First-principles data

amorphous In-Ga-Zn-O (In:Ga:Zn = 1:4:1), O atom (neighbours Ga at 1.92 Å (which has 5 O), Ga at 1.95 Å (3 O), In at 2.19 Å (5 O); 2.67 Å from the defect) at an O vacancy (charge +1; the missing O was bonded to 3 Ga; nearest metals Ga at 1.8 Å, Ga at 2.4 Å, Ga at 2.8 Å, Ga at 2.9 Å and Ga at 3.1 Å) by r2SCAN (remark: a learned potential made the glass; this form is never the stable one in HSE06) => net s spin on the atom (in its PAW sphere) 0.006 electrons, net p spin on the atom (in its PAW sphere) 0.052 electrons
sublimation Al2(C6H12NO)2(Me)4(s) → Al2(C6H12NO)2(Me)4(g) (C6H12NO has SMILES CC([O-])=NC(C)(C)C), molecular crystal, space group C2 by r²SCAN+rVV10//rev-vdW-DF2 (remark: the same calculation in rev-vdW-DF2 missed its lab check on differences between like compounds) => static sublimation energy (no vibrations) 140.0 kJ/mol, sublimation enthalpy at 298 K 134.4 kJ/mol
AlN(10-10), with one NH2 on each top Al and one H on each top N, after replacing 2.2 NH2 per nm² by F, 0.93 nm² cell by r²SCAN+rVV10 => mean Bader charge before the modification (surface Al bonded to 1 F of the added atoms) 2.51 e, mean Bader charge after the modification (surface Al bonded to 1 F of the added atoms) 2.53 e, mean length of the intact back bonds to N before the modification (surface Al bonded to 1 F of the added atoms) 1.898 Å, mean length of the intact back bonds to N after the modification (surface Al bonded to 1 F of the added atoms) 1.877 Å
gaseous SnFI3⁺, doublet, cation of: fluorotriiodotin by ωB97X-D3(BJ) => Sn-F distance 1.881 Å, shortest Sn-I distance (center to ligand) 2.549 Å, longest Sn-I distance (center to ligand) 2.660 Å, smallest F-Sn-I angle 108 degrees, largest F-Sn-I angle 115 degrees, smallest I-Sn-I angle 75 degrees